DFT results

r2SCAN+rVV10 gives the reaction Hf-O + H2O → Hf-OH + H-O of one molecule with one Hf-O bond in amorphous HfSiO4 (at one 2.1 Å bond picked for a low transition state, with the attacked Hf bonded to 5 O, and the leaving O to 3 Hf at angles of 97° and 108° to the bond) (remark: barely checked against measurements; a learned potential made the glass; probably about 0.2 eV too low, to judge by coupled cluster on molecules; the search is unsure in glasses with a metal; the attacked bond doesn't fully break) a barrier height ΔE‡ relative to the infinitely separated molecule and glass of -0.79 eV and an activation energy E_a from the lowest-energy pre-reaction state at the bond of 0.47 eV.

PBEsol on rescaled r2SCAN geometries gives an unsupported Ø 1.02 nm nanowire with [100] axial orientation, made of tetragonal niobium arsenide (I4₁md, No. 109) (16 atoms/cell, cell formula Nb₈As₈) (remark: partly reconstructed from the ideal cut) a density of states at the Fermi level of 0.600 states/(eV atom).

r2SCAN on r2SCAN+rVV10 geometries gives one H2O molecule in amorphous SiO2 (at one cell's lowest site, centred 1.93 Å from the nearest atom of the undisturbed glass, closest contact H to O 1.65 Å) (remark: not checked against measurements; a learned potential made the glass) an E(host + dissolved gas) − E(host) − E(free gas) of -0.32 eV.

HSE06 hybrid DFT predicts that substitutional indium on the aluminum site in wurtzite aluminum nitride (charge-neutral) has an on-site force constant of In along the softest direction of 19.6 eV/Å², a middle eigenvalue of the on-site force-constant matrix of In of 21.6 eV/Å² and an In self-force constant along the stiffest principal axis of 21.6 eV/Å².

r2SCAN meta-GGA gives an O atom (bonded to 2 In and 1 Ga; 3.19 Å from the defect) at an O vacancy (charge +2; the missing O was bonded to 4 In; nearest metals In at 2.0 Å, In at 2.2 Å, In at 2.5 Å, Ga at 3.2 Å and In at 3.5 Å) in amorphous In-Ga oxide (In:Ga = 1:2) (remark: not checked against measurements; a learned potential made the glass; includes a lasting rearrangement of the glass; without the cell's charged background, about 0.2 eV higher per unit of positive charge; with the core hole its sign may differ) an initial-state contribution to the O 1s binding energy shift from the average over O atoms in the defect-free film of -0.15 eV and an initial-state O 1s core-level binding energy shift relative to the same atom in the defect-free structure of -0.24 eV.

B2GP-PLYP-D3(BJ)//ωB97X-D3(BJ) gives the gas-phase dissociative electron attachment e⁻ + ZrF2(NMe2)2 → ZrF(NMe2)2 + F⁻ (remark: not checked against measurements) a thermodynamic threshold (T = 0 K) of 3.36 eV.

DFT (PBEsol) gives wurtzite GaN with Gd on 33.3% of the cation sites ((0001) film at +3% biaxial strain, one quasi-random Ga32Gd16N48 cell) (remark: not checked against measurements) a cell length a of 3.507 angstrom and a lattice parameter c of 5.182 angstrom.

DFT-LDA gives wurtzite Al₀.₆₇Sc₀.₃₃N co-doped with Zn (4.17% of cation sites) and Ti (4.17% of cation sites) (zero external stress, random alloy modelled by one Al₂₈Sc₁₆Ti₂Zn₂N₄₈ SQS) (remark: the same calculation in r2SCAN+rVV10 missed its lab check) a k_t^2 of 30.2 %.

r2SCAN+rVV10 predicts that La/Nb co-doped tetragonal HfO₂ (P42/nmc) with 6.25% La and 6.25% Nb on the cation sites (zero external stress, random alloy modelled by one Hf₂₈La₂Nb₂O₆₄ SQS) (remark: the tetragonal cell is distorted, and is tetragonal only on average) has a Z*(La), mean of 4.27 e, a Z*(Hf), mean of 5.28 e, a Z*(Nb), mean of 5.93 e and a Z*(O), mean of -2.63 e.

r2SCAN meta-GGA gives C at the (11-24)[1-100] symmetric tilt grain boundary of hcp Ru (1 solute atom per 0.65 nm²) (remark: not checked against measurements; the host has moments that may be an artifact) a free-surface segregation energy of an interstitial solute in bulk ruthenium (Ru), solute at its post-cleavage position without relocation (negative if favourable) of -1.68 eV.

transition-state theory on ωB97M-V//PBE0-D3(BJ) predicts that the gas-phase reaction GeMe3(NHEt) → GeHMe3 + HN=CHMe (remark: not checked against measurements) has a log10 of the high-pressure-limit rate constant in s⁻¹ at 200 °C of -21.0, a log10 of the high-pressure-limit rate constant in s⁻¹ at 300 °C of -15.1 and a log10 of the high-pressure-limit rate constant in s⁻¹ at 400 °C of -10.9.

r2SCAN+rVV10 gives zinc blende AlN with Cr on 25% of the cation sites (stress-free, one quasi-random Al36Cr12N48 cell) (remark: an electronic state is unsure) a volume/cation of 21.24 Å³ and a spin-only net moment per cell, calculation started from ferromagnetic alignment of 36 μB.

r2SCAN+rVV10 predicts that Hf₀.₅Zr₀.₅O₂, tetragonal, S.G. P42/nmc, 18.8% of cation sites occupied by Ge (zero external stress, random alloy modelled by one Hf₁₃Zr₁₃Ge₆O₆₄ SQS) (remark: this method missed its lab check; the tetragonal cell is distorted, and is tetragonal only on average) has a mean static dielectric constant at fixed strain of 28.4, a smallest principal component of the clamped static dielectric tensor of 17.2, an intermediate principal component of the static permittivity tensor (clamped) of 30.1 and a maximum principal value of the clamped static dielectric tensor (constant strain) of 38.1.

r2SCAN+rVV10 gives a wurtzite-type GaN(0001) layer contacted on both sides by grounded NiAl(110) electrodes (8 cation layers thick, CsCl-type NiAl strained to match the film, abrupt interfaces, single domain) (remark: not checked against measurements) an out-of-plane strain ε_33 at the film's midplane (reference: bulk at the same in-plane lattice) of -0.1 % and an avg. out-of-plane polar cation–anion offset (bulk) of 0.64 angstrom.

LAK gives tetragonal Sr₄In₂N (I4₁/amd, No. 141) (geometry optimized at the r²SCAN level) a resistivity–mean free path product for transport along a, constant-λ approximation of 28.7 ×10⁻¹⁶ Ω m², a ρλ along the c axis at constant λ of 165 ×10⁻¹⁶ Ω m² and a ratio λ/⟨σ⟩ of mean free path to direction-averaged conductivity (constant λ) of 39.6 ×10⁻¹⁶ Ω m².

transition-state theory on ωB97M-V//PBE0-D3(BJ) gives the gas-phase reaction MoCpH(CO)3 + NH3 → MoCp(NH2)(CO)3 + H2 (remark: not checked against measurements; the barrier from the reactants' complex may be much higher) a log10 of the pseudo-first-order rate constant in s⁻¹ at 100 Pa of co-reactant and 200 °C of -29.0, a log10 of the pseudo-first-order rate constant in s⁻¹ at 100 Pa of co-reactant and 300 °C of -23.5 and a log10 of the pseudo-first-order rate constant in s⁻¹ at 100 Pa of co-reactant and 400 °C of -19.6.

DFT (PBEsol) gives antisite disorder in RhAl (Pm-3m) (long-range order parameter 0.00, where 1 is ordered and 0 random) (remark: the lattice partly rebuilt itself on relaxing; a cell changed shape, which a film might not allow; not fully relaxed) an atomic RMSD from ideal lattice sites of 0.82 angstrom and a largest principal strain against the perfect crystal at equal volume (in any cell, uncertain by up to 2 points) of 14.9 %.

rev-vdW-DF2 predicts that the elementary step H₂* → 2H* on Ir(111) in the presence of 1.9 CH₂CHCH₂* per nm² (1.03 nm² of surface per periodic cell) (remark: this method missed its lab check on clean surfaces' barriers; the saddle is mainly another motion than the bond's breaking; the clean surface's value is doubtful) has a change in transition-state energy from the clean surface, with both energies relative to the gas of 0.05 eV.

ωB97M-V//ωB97X-D3(BJ) predicts that the gas-phase dissociation Ti(NMe2)(OH)2⁺ → Ti(NMe2)(OH)⁺ + OH (remark: not checked against measurements) has an energy change on dissociation at 0 K of 4.74 eV.

r2SCAN meta-GGA predicts that an O atom (bonded to 1 In and 2 Ga; 2.68 Å from the defect) at interstitial H (charge -1; as a hydroxyl; nearest metals Ga at 2.4 Å, In at 2.6 Å, Ga at 2.9 Å, Ga at 3.0 Å and Ga at 3.1 Å) in amorphous In-Ga oxide (In:Ga = 1:1) (remark: such values missed their lab check; a learned potential made the glass; metals trap two of the electrons, and in HSE06 such forms are almost never as stable as charge +1; includes a lasting rearrangement of the glass) has a ¹⁷O C_Q of 5.56 MHz and a quadrupolar asymmetry parameter η_Q of 0.36.

r2SCAN+rVV10 gives the etch step (*Si)(*SiH)2SiH + HCl(g) → (*Si)(*SiH)2SiCl + H2(g) (HCl replacing H) on hydrogen-terminated silicon (110) with one Si-H bond per top-layer atom (computational cell spanning 1.25 nm² in the surface plane) (remark: this method missed its lab check on barriers; includes a rearrangement after desorption) an overall energy barrier (largest increase from any state to a subsequent one, including desorption) of 1.36 eV.

HSE06 + transition-state theory with a kT/h prefactor predicts that oxygen vacancy near the a-HfO₂/a-InGaZn₄O₇ interface (2.7 Å into the amorphous InGaZn4O7 from interface 1, total charge +2, reaction: H in the O vacancy + H on a nearby anion → the vacancy + H2) (remark: one path at one site in one model; not checked against measurements) has a log10 of the ZPE-corrected forward rate constant in s⁻¹ at 125 °C of 6.0, a log10 of the ZPE-corrected forward rate constant in s⁻¹ at 400 °C of 9.0, a zero-point-corrected log10 of the reverse reaction rate in s⁻¹ at 125 °C of 10.8 and a zero-point-corrected log10 of the reverse reaction rate in s⁻¹ at 400 °C of 11.9.

ωB97M-V/SMD//B3LYP-D4 predicts that rupture of the silicon–oxygen bond of the low-k organosilicate model compound Si(CH₃)₃-OSiH₃ by the OH⁻ anion in an aqueous medium (explicit solvation by 3 further H2O, 1 mol dm⁻³ etchant, by an associative mechanism) (remark: this method missed its lab check) has a relative Gibbs energy of the pre-reactive complex (25 °C, separated reactants as zero) of 35.8 kJ/mol, a Gibbs energy of activation Δ‡G for TS1 measured from the isolated reactants (formation of the Si-O bond, 25 °C) of 71.2 kJ/mol, a relative Gibbs energy of the intermediate adduct (25 °C, separated reactants taken as zero) of 62.7 kJ/mol, a ΔG of TS2 vs. separated reactants (Si–O cleavage, 25 °C) of 65.4 kJ/mol and a ΔG(separated reactants → product complex) at 25 °C of 2.6 kJ/mol.

rev-vdW-DF2 predicts that an adsorbate layer of SiF on Si-terminated C54-type TiSi₂(111) (1.36 nm² of surface per periodic cell) (remark: not checked against measurements) has an average formation energy per adsorbate at a coverage of 0.7 nm⁻², relative to gas-phase HF, SiH₄ and H₂ of -1.20 eV and an average formation energy per adsorbate at a coverage of 8.8 nm⁻², relative to gas-phase HF, SiH₄ and H₂ of -1.52 eV.

B3LYP-D4/C-PCM with no outer waters gives aqueous [Hf(C2H2O3)(OH)2(H2O)3] (pentagonal bipyramidal, singlet, ligand bound by 1 alcohol O and 1 carboxyl O; ligand, in any protonation state: glycolate) a highest normal-mode frequency (harmonic) of 3838 1/cm.

r2SCAN on r2SCAN+rVV10 geometries predicts that Mg in place of Al at the 180° domain wall on (10-10) in wurtzite AlN (the zigzag inversion boundary IDB*, charge -1, one defect per 93 Å² of wall, wall moving held flat) (remark: not checked against measurements; uncorrected for its images' field, which can attract the wall) has an easier-direction activation barrier for a domain-wall step across the defect of 3.019 eV, an activation energy of the single wall step that crosses the defect, taken in the harder direction of 3.221 eV, an overall migration barrier of the domain wall past the defect in the easier direction of 3.221 eV and an E_a for domain-wall motion past the defect (overall, hard direction) of 3.252 eV.

CCSD(T)//ωB97X-D3(BJ) predicts that cleavage of the InHF–Cl bond in gas-phase InHFCl (remark: not checked against measurements) has a bond strength (BDE, 0 K) of 3.91 eV.

r2SCAN meta-GGA predicts that zinc-blende-structured Al₀.₆₇Sc₀.₃₃N with 2.08 compensating cation vacancies per 100 cation sites and 2.08 compensating N vacancies per 100 N sites (zero external stress, random alloy modelled by one Al₃₁Sc₁₆N₄₇ SQS) has a cell length a of 4.545 angstrom.

r2SCAN meta-GGA gives an O atom (bonded to 2 Ga and 1 Zn at 1.85 to 1.93 Å) in a-InGaZnO₄ (melt-quench model no. 4, without defects) (remark: such values missed their lab check; a learned potential made the glass) a ¹⁷O C_Q of 3.15 MHz and a quadrupolar asymmetry parameter η_Q of 0.20.

r2SCAN meta-GGA gives interstitial H in amorphous In-Ga-Zn oxide (In:Ga:Zn = 3:1:2) (168-atom sample no. 4, Fermi level at the conduction band minimum, against ½H2) (remark: a learned potential made the glass; not checked against measurements) a formation energy of the energetically most favourable site, charge +1 of -1.51 eV and a minimum formation energy across sites in the -1 charge state, excluding non-hydride configurations at -1 of 1.09 eV.

PBEsol (partly with r2SCAN force constants) + T-matrix and Boltzmann transport predicts that substitutional hafnium on the carbon site in 3C-silicon carbide (charge-neutral defect, Hf relaxed from the lattice site to an interstitial-like position next to a vacancy) (remark: the same calculation in r2SCAN missed its lab check; may not be converged in the phonon mesh; from a small supercell, whose images affect the defect strongly) has a κ_L at 300 K with 1 × 10¹⁷ defects/cm³ of 478 W/mK, a κ_ph (T = 300 K, n_def = 1 × 10¹⁸ cm⁻³) of 447 W/mK, a lattice thermal conductivity κ_l (300 K, 1e19 defects/cm³) of 311 W/mK and a lattice thermal conductivity at 300 K for a defect concentration of 1 × 10²⁰ cm⁻³ of 113 W/mK.

r2SCAN meta-GGA gives a Ga atom (neighbours O at 1.88, 1.89, 1.95, 1.99 and 2.00 Å; nearest metal Ga at 3.11 Å; 5.58 Å from the defect) at an O vacancy holding one H (charge 0; as H on metal; the missing O was bonded to 2 Ga and 1 Zn; nearest metals Zn at 1.9 Å, Ga at 1.9 Å, Ga at 2.3 Å, Zn at 3.3 Å and Ga at 3.3 Å) in Ga-Zn-O in the amorphous phase (Ga:Zn at. ratio 1:1) (remark: not checked against measurements; a learned potential made the glass; this method's Ga and In couplings were 30 to 70% too small in two measured radicals; the isotropic part lacks core polarization; this form is never the stable one in HSE06) an A_iso(⁶⁹Ga) of -16.4 MHz, a ⁶⁹Ga hyperfine tensor principal component with the smallest absolute value of -16.1 MHz, an intermediate-magnitude ⁶⁹Ga A-tensor principal component of -16.4 MHz and a largest-magnitude ⁶⁹Ga A-tensor principal component of -16.7 MHz.